At the r2SCAN level, a neutral vacancy on the oxygen sublattice in Ba2Mn3Sb2O2 (#139) (oxygen chemical potential at its upper limit) shows a formation energy of the unrelaxed defect of 5.40 eV and a total moment difference (final − initial) of 0.8 μB. At the r2SCAN level, a neutral N vacancy in Ni2W(CN)8 (I4/mcm) (N-rich) shows a formation energy of the unrelaxed defect of 5.44 eV and a total moment difference (final − initial) of 1 μB. At the r2SCAN level, a neutral vacancy on the nitrogen sublattice in Al5C3N (#194) (nitrogen chemical potential at its upper limit) shows a formation energy of the unrelaxed defect of 5.22 eV. At the r2SCAN+rVV10 level, a neutral vacancy on the mercury sublattice in mercury cadmium selenide HgCd3Se4 (#215) (mercury chemical potential at its upper limit) shows a formation energy of the unrelaxed defect of 3.04 eV and a total moment difference (final − initial) of 0.0 μB. At the r2SCAN level, a neutral vacancy on the oxygen sublattice in orthorhombic antiperovskite Ca3SiO (#62) (oxygen chemical potential at its upper limit) shows a formation energy of the unrelaxed defect of 7.42 eV and a total moment difference (final − initial) of 0.0 μB. According to r2SCAN, a neutral vacancy on the yttrium sublattice in yttrium boride YB6 (#221) (yttrium chemical potential at its upper limit) has a formation energy of the unrelaxed defect of 2.47 eV. According to r2SCAN, a neutral vacancy on the magnesium sublattice in magnesium gallium oxide Mg6GaO8 (#225) (magnesium chemical potential at its upper limit) has a formation energy of the unrelaxed defect of 9.66 eV and a total moment difference (final − initial) of -2 μB. According to r2SCAN, a neutral vacancy on the tantalum sublattice in barium tantalum oxide BaTa4O6 (#123) (2h site at (0.5, 0.5, 0.26), Ta-rich conditions) has a formation energy of the unrelaxed defect of 4.25 eV and a total moment difference (final − initial) of 0.0 μB. According to r2SCAN, a neutral vacancy on the barium sublattice in barium iridium silicide BaIr2Si2 (#14) (barium chemical potential at its upper limit) has a formation energy of the unrelaxed defect of 3.92 eV and a total moment difference (final − initial) of 0.0 μB. According to r2SCAN, a neutral vacancy on the copper sublattice in silver copper fluoride AgCuF3 (#2) (1e site (0.5, 0.5, 0), under Cu-rich conditions) has a formation energy of the unrelaxed defect of 4.89 eV and a total moment difference (final − initial) of 1 μB. According to r2SCAN, a neutral vacancy on the barium sublattice in Ba-Zn compound BaZn5 (#63) (barium chemical potential at its upper limit) has a formation energy of the unrelaxed defect of 2.79 eV. According to r2SCAN, a neutral vacancy on the fluorine sublattice in strontium silver fluoride SrAg2F8 (#97) (fluorine chemical potential at its upper limit) has a formation energy of the unrelaxed defect of 2.80 eV and a total moment difference (final − initial) of 1 μB.